{"formula": "NaSrTa₂O₆", "sg": "Cmmm, no. 65", "case": "neutral O monovacancy (site 2 of 3), 30-atom host supercell", "xc": "GGA-PBEsol", "density of states within about 0.4 eV of the Fermi energy [states/eV per atom]": 0.229}
{"formula": "Sc₄Ru₂NiGa", "sg": "R3̄m, no. 166", "case": "Pb on the Ga site, 1 out of 4", "xc": "HSE", "density of states within about 0.4 eV of the Fermi energy [states/eV per atom]": 0.379}
{"formula": "Hf₂Zn", "sg": "I4/mmm, no. 139", "case": "(100) surface plane, 8.0 Å thick film", "xc": "r²SCAN+SOC", "WF [eV]": 3.63}
{"formula": "BiSbAsP", "sg": "P1, no. 1", "xc": "HSE", "calculated energy band gap [eV]": 0.00}
{"formula": "HgTl₂F₂", "sg": "I4/mmm, no. 139", "case": "neutral Hg on the Tl site, 25-atom host supercell", "xc": "r²SCAN+SOC", "calculated largest energy gap near the Fermi level [eV]": 0.651, "calculated HOMO-LUMO gap [eV]": 0.000}
{"formula": "CaAl2Te4", "sg": "P4/nbm", "case": "(100) surface, 8.0 Å film", "xc": "GAM", "VBM depth below vacuum [eV]": 5.58}
{"formula": "GaAl₂P₃", "sg": "C222₁, no. 20", "case": "(110) surface plane, 10.4 Å thick film", "xc": "HISS", "remark": "doubtful: it includes the strain energy of another functional's geometry", "surface energy per unit area [J m⁻²]": 1.79}
{"formula": "BaCu₂O₂", "sg": "I4₁/amd, no. 141", "case": "Rh on the Cu site, 1 out of 12", "xc": "GGA-PBEsol", "remark": "doubtful: it relaxed to a cell whose proportions differ from the given one's by over 8%", "ΔE_sub [eV]": 1.68}
{"formula": "Li₂TiN₂", "sg": "P3̄m1, no. 164", "case": "(112̄0) surface plane, 6.1 Å thick film", "xc": "GGA-PBEsol", "VBM depth below vacuum [eV]": 3.78}
{"formula": "delafossite AgAlO2", "sg": "R-3m", "case": "Ni substituting for Al, 1 in 7", "xc": "OFR2", "remark": "doubtful: it includes the strain energy of another functional's geometry", "ΔE_sub [eV]": 5.38}
{"formula": "Cd₃Se₂Te", "sg": "I4̄m2, no. 119", "xc": "r²SCAN", "bulk modulus B [GPa]": 48}
{"formula": "BaMgPb", "sg": "P4/nmm, no. 129", "xc": "r²SCAN", "density of states within about 0.4 eV of the Fermi energy [states/eV per atom]": 0.173, "polycrystalline shear modulus in the Voigt-Reuss-Hill approximation [GPa]": 20.96, "VRH-averaged elastic modulus E [GPa]": 51.21, "elastic tensor component C11 [GPa]": 64.95, "elastic tensor component C12 [GPa]": 11.64, "elastic tensor component C13 [GPa]": 19.29}
{"formula": "TiVRuSn", "sg": "F4̄3m, no. 216", "case": "(110) surface plane, 11.1 Å thick film", "xc": "vdW-DF-cx", "magnetic moment per atom [μB/atom]": 0.70}
{"formula": "Ba₅As₂", "sg": "C2/c, no. 15", "case": "Sr on the Ba site (4-fold site), with 5% strontium", "xc": "vdW-DF3-opt2", "density of states within about 0.4 eV of the Fermi energy [states/eV per atom]": 0.959}
{"formula": "Pt₄Zn₃Ga", "sg": "I4/mmm, no. 139", "case": "(100) surface plane, 10.0 Å thick film", "xc": "HSE", "remark": "doubtful: it includes the strain energy of another functional's geometry", "surface energy per unit area [J m⁻²]": 1.65}
{"formula": "α-PbO", "sg": "P4/nmm", "case": "Cd substituting for Pb, 1 in 16", "xc": "HSE", "calculated largest energy gap near the Fermi level [eV]": 2.163, "calculated HOMO-LUMO gap [eV]": 2.163, "experiment": "undoped PbO (tetragonal, P4/nmm): band gap = 1.9 eV (indirect)"}